Calculated properties

As measured, TlCl (Pm-3m) has a hole mass of 0.98 m_e (along perpendicular to [100], polaron mass, X point, perpendicular to 100, cyclotron resonance). We ran DFT-PBE on CsCl-type thallium chloride and found that its hole conductivity effective mass (directional harmonic mean) is 0.467 mₑ.

When hexagonal Ca₅As₃H (space group P6₃/mcm, #193) (-2% biaxial strain in the (0001) plane) is calculated with GLLB-SC, the hole conductivity effective mass (directional harmonic mean) is 0.246 mₑ.

When Ga3Al2AsSb4 (space group Imm2) is calculated with DFT-PBEsol (remark: doubtful: the gap is so narrow that the bands may be inverted), the hole conductivity effective mass (directional harmonic mean) is 0.066 mₑ.

When Mg5Cd2O7 (space group R-3m) is calculated with DFT-PBEsol (remark: doubtful), the hole conductivity effective mass (directional harmonic mean) is 0.949 mₑ.

We ran DFT-PBEsol on rhombohedral GaAlB₃N₅ (space group R3m, #160) (+1.5% biaxial strain in the (11-20) plane, other dimensions held) and found that its hole conductivity effective mass (directional harmonic mean) is 0.922 mₑ, its E_strain is 7.274 meV/atom and its mean in-plane stress (negative in compression) is 9.900 GPa.

We ran DFT-PBEsol on trigonal B₃PSb₂ (space group P3m1, #156) and found that its hole conductivity effective mass (directional harmonic mean) is 0.231 mₑ.

We ran DFT-PBE on SnSiO4 (space group Pmn21) (+1% biaxial strain in the (001) plane, other dimensions held) and found that its hole conductivity effective mass (directional harmonic mean) is 1.716 mₑ, its E_strain is 3.033 meV/atom and its mean in-plane stress (negative in compression) is 4.996 GPa.

When CsCa4AsO3 (space group P-6m2) is calculated with revTPSS, the hole conductivity effective mass (directional harmonic mean) is 2.021 mₑ.